Computed values

When a 4-layer stack of H-MoTe2 in AbA CaC BcB CbC stacking (sites lettered from the bottom, anions in capitals) is calculated with r²SCAN+rVV10 (remark: not checked against measurements), the layer 1 contribution to the CBM (layers counted from the bottom) is 4 %, the layer 2 contribution to the CBM (layers counted from the bottom) is 21 %, the layer 3 contribution to the CBM (layers counted from the bottom) is 47 % and the layer 4 contribution to the CBM (layers counted from the bottom) is 27 %.
We ran transition-state theory on rev-vdW-DF2//r²SCAN+rVV10 on the reaction [C2H3O2]* + MoO2Cl2 → Cl* + [C2H3O2]MoO2Cl* at a full inhibitor layer of acetic acid (bound by AcOH → C2H3O2* + ½ H2; 7.6 per nm²), less one molecule per cell, on clean (0001) surface of ruthenium (1.57 nm² cell, gas at 10 Pa) (remark: not checked against measurements; from a constrained structure, not a true saddle; the adsorbed precursor is ionized, so this holds only at about one per cell; the top may be a constrained point on the way into the layer; with estimated vibrations) and found that its Arrhenius activation energy E_a with the adsorbed state as initial state, T = 400 °C is 0.31 eV, its log10 k_fwd (k_fwd in s⁻¹, adsorbed reactant) at 400 °C is 9.9 and its log10(forward TOF / s⁻¹) at 400 °C, without the back reaction is 1.2.
We ran r²SCAN+rVV10//rev-vdW-DF2 on CH2NH2* → CHNH2* + H* on Si-terminated TiSi(210) (b < c < a) (remark: not checked against measurements) and found that its Δ_rE for separately adsorbed species is -0.14 eV.
We ran PBE0-D3(BJ)//ωB97X-D3(BJ) on the gas-phase dissociative electron attachment e⁻ + MoOCl(OtBu) → MoOCl + OtBu⁻ (remark: not checked against measurements) and found that its E_th (thermochemical, 0 K) is 2.48 eV.
When a Zn atom (neighbours O at 1.92, 1.95, 2.06 and 2.07 Å; H at 1.90 Å; nearest metal Zn at 3.04 Å; 1.9 Å from the defect) at interstitial H (charge 0; as H on metal; nearest metals Zn at 1.8 Å, Zn at 1.9 Å, In at 2.0 Å, Zn at 2.4 Å and Ga at 3.2 Å) in amorphous mixed oxide of indium, gallium and zinc in the atomic proportions 2:1:1 is calculated with LAK on r²SCAN geometries (remark: a learned potential made the glass; the isotropic part lacks core polarization; this form is never the stable one in HSE06), the isotropic value of the ⁶⁷Zn hyperfine A tensor is -16.2 MHz, the principal value of A(⁶⁷Zn) with the smallest magnitude is -8.6 MHz, the intermediate-magnitude ⁶⁷Zn A-tensor principal component is -15.9 MHz and the principal value of A(⁶⁷Zn) with the largest magnitude is -24.0 MHz.
We ran r²SCAN on HSE06 geometries on Cu_Zn–v_Zn in zincite (zinc(II) oxide) (charge -1, spin 1, about Cs symmetry) and found that its total net spin on copper atoms is 0.89 electrons, its total net spin on oxygen atoms is 1.02 electrons and its total net spin on zinc atoms is 0.09 electrons.
When the reaction [C6H6N]* + MoCl5 → Cl* + [C6H6N]MoCl4 at a full inhibitor layer of aniline (bound by aniline + OH* → C6H6N* + H2O; 2.7 per nm²), less one molecule per cell, on amorphous TiO2 surface with an OH density of 4.1 nm⁻² (1.46 nm² cell) is calculated with optB88-vdW//r²SCAN+rVV10 (remark: not checked against measurements; from a constrained structure, not a true saddle; one patch of a glass that a learned potential made; the products lie above the transition state), the E_TS relative to the separated reactants is -1.73 eV.
When the band of the bend of SiH bonded to four Si (2 modes per cell) at the reacting site after the step BH3(g) → BH2* + H* (at an adatom and the nearest rest atom (bare Si and bare Si)) on clean Si(111)-2×2 with adatoms (1.5 nm² cell) is calculated with r²SCAN+rVV10 (remark: not checked against measurements; this method's intensities are noisy on Si and Ge, and weak ones by twofold or more; the product may have lower forms), the surface-normal component of the infrared intensity per cell is 0.3 km/mol.
We ran DFT-r2SCAN on an O atom (neighbours Ga at 1.90 Å (which has 3 O), Zn at 2.00 Å (4 O), Zn at 2.04 Å (5 O), Zn at 2.04 Å (4 O); 2.76 Å from the defect) at an O vacancy (charge +1; the missing O was bonded to 1 Ga and 3 Zn; nearest metals Ga at 1.6 Å, Zn at 2.0 Å, Zn at 2.0 Å, Zn at 2.6 Å and Zn at 3.5 Å) in amorphous mixed oxide of indium, gallium and zinc in the atomic proportions 1:3:6 (remark: not checked against measurements; a learned potential made the glass; this form is never the stable one in HSE06) and found that its isotropic ¹⁷O hyperfine constant a_iso is -44.5 MHz, its ¹⁷O hyperfine coupling A_xx (smallest-magnitude principal value) is -35.0 MHz, its intermediate-magnitude principal value of the ¹⁷O hyperfine tensor is -35.2 MHz and its largest-magnitude principal component of the oxygen-17 hyperfine interaction is -63.3 MHz.
When boron substituting for aluminum at the 180-degree domain wall on (10-10) in wurtzite AlN (the zigzag inversion boundary IDB*, charge 0, one defect per 185 Å² of wall, wall moving held flat) is calculated with r²SCAN+rVV10 (remark: not checked against measurements), the easier-direction activation barrier for a domain-wall step across the defect is 5.684 eV, the energy barrier for the domain wall to step through the defect in the harder direction is 5.759 eV, the overall activation energy for the domain wall to cross the defect, easier direction is 6.200 eV, the overall migration barrier of the domain wall past the defect in the harder direction is 6.200 eV and the barrier to domain-wall motion in the defect-free reference, same wall area is 6.034 eV.
We ran DD-PBE0 on r²SCAN geometries on Cu interstitial in a-SrTiO3 (Fermi level at mid-gap) (remark: not checked against measurements; a learned potential made the glass) and found that its most stable charge state is 1 e.
We ran HSE06 ΔSCF on r²SCAN+rVV10 geometries on an O atom (in ClOS; bonded to S, and to Si of the surface) of reacted SOCl2 (split into ClOS (on Si) and Cl (on Ge)) on H:Si0.5Ge0.5(100)-(2×1) with both atoms of every dimer singly H-terminated (coverage 0.82 per nm²) (remark: not checked against measurements; one random arrangement of the alloy; other products may be lower) and found that its O 1s XPS chemical shift referenced to the O atom bonded to S in the free SOCl2 molecule is -2.23 eV.